DFT results

Within DFT-PBEsol, a substitutional Ta impurity at the Ti site (Ta_Ti) in Ti2GaC MAX phase (1 of 16 replaced) is found to have an energy of substitution of 0.2 eV.
A substitutional Cr impurity at the Al site (Cr_Al) in L21 TaCo2Al (1 of 8 replaced) was studied in DFT-r2SCAN, where its energy of substitution equals 1.6 eV.